Computed values

1. GaAl$_{5}$As$_{4}$Sb$_{2}$ in P2, monoclinic: HSE06 enthalpy of formation -0.47 eV/atom
2. MgSb$_{2}$P$_{2}$O$_{10}$ in P1, triclinic, Ge$_\text{P}$ center (site 1 of 2), 1 out of 6: LDA total magnetic moment per cell 1 μB, maximum site-projected spin moment 0.410 μB
3. lithium iridium lead oxide (LiIrPb$_{2}$O$_{6}$) in R3, rhombohedral, Bi$_\text{Pb}$ center (site 2 of 2), 1 out of 8: AM05 (remark: doubtful: it includes the strain energy of another functional's geometry) ΔE$_{sub}$ -0.43 eV
4. CrGaB2O6 in R-3: LAK maximum site-projected spin moment 2.875 μB
5. Nb5Mo4Al in P4/mmm: PET-OMat-S (machine-learned potential) bulk modulus K 188 GPa
6. CsC8 in P6/mmm: PET-OMat-S (machine-learned potential) enthalpy of formation -0.17 eV/atom [measured: CsC8 (phase not stated): formation enthalpy = -84.5 kJ/mol (from graphite and excess metal)]
7. TiMo3S7Se in Pm, neutral S vacancy (site 7 of 7), 24-atom cell, from the pure elements: rVV10 E$_{form}$ 3.19 eV
8. magnesium gallium nitride (Mg$_{4}$Ga$_{2}$N) in I4$_{1}$/amd, tetragonal, (110) slab, 7.5 Å thick film: HSE12 E$_{vac}$ − E$_{F}$ 3.65 eV
9. barium silver copper antimonide (BaAgCuSb$_{2}$) in P4/nmm, tetragonal: HSE06 DOS within ~0.2 eV of E$_{F}$ 0.317 states/eV per atom
10. InSbSe$_{3}$, Pb$_\text{In}$ center in a sheet, 14.3% Pb-doped: r2SCAN (remark: doubtful) EA 5.42 eV
11. Sc$_{4}$SbP$_{2}$S in Cmmm, orthorhombic: r2SCAN density 4.095 g cm⁻³, average distance from each atom to its closest neighbor 2.676 Å, lattice parameter a 7.710 Å, lattice parameter b 10.86 Å, unit cell dimension c 3.831 Å, average bond length from Sb to its 6 closest atoms 2.800 Å
12. calcium lanthanum nitride (CaLa$_{4}$N$_{4}$) in I4/m, tetragonal, (101) slab, 8.9 Å thick film: WC E$_{vac}$ − E$_{F}$ 0.66 eV
13. Ti$_{4}$Cu$_{2}$Al$_{3}$Pt intermetallic in Amm2, orthorhombic: PBEsol net spin moment 0.10 μ_B/atom
14. ZrNbCN in Pmm2, orthorhombic: r2SCAN DOS within ~0.4 eV of E$_{F}$ 0.317 states/eV per atom
15. AgCu5 in Cmmm, (010) surface, 21.9 Å film: BEEF-vdW E$_{vac}$ − E$_{F}$ 4.58 eV
16. tantalum vanadium oxide (Ta$_{2}$VO$_{6}$) in P$\bar{3}$1m, trigonal, (11$\bar{2}$0) slab, 10.3 Å thick film: r2SCAN calculated band gap E$_{g}$ 0.43 eV
17. RbLaTl2I6 in R3, neutral lanthanum-on-thallium antisite defect (site 1 of 2), 30-atom cell, from the pure elements: SevenNet-l3i5 (machine-learned potential) E$_{form}$ -1.22 eV
18. BaAgBi intermetallic in P6$_{3}$/mmc, hexagonal: PBEsol calculated HOMO-LUMO gap 0.000 eV
19. InGa4NAs4 in Cm, neutral As-on-Ga antisite (site 4 of 4), 30-atom cell: B3PW91 (remark: doubtful: the k-mesh, or the interpolation on it, may be too coarse) total magnetic moment per cell 0.000 μB, maximum site-projected spin moment 0.000 μB
20. yttrium cobalt germanide (YCoGe$_{2}$) in Cmcm, orthorhombic, (001) slab, 8.2 Å thick film: SevenNet-l3i5 (machine-learned potential) surface energy per unit area 0.97 J/m2
21. titanium iridium oxide (TiIrO$_{4}$) in I4$_{1}$md, tetragonal: r2SCAN enthalpy of formation -2.06 eV/atom
22. CaPtPdGa$_{2}$ intermetallic in P4/nmm, tetragonal: PBEsol cell volume per atom 18.3 Å3/atom
23. magnesium vanadium nitride (MgVN$_{2}$) in R$\bar{3}$m, rhombohedral, (11$\bar{2}$0) slab, 8.7 Å thick film: SCAN+rVV10 net spin moment 0.25 μ_B/atom
24. RbAgHgSe2 in C2/m, (010) surface, 4.4 Å film: r2SCAN IP 5.14 eV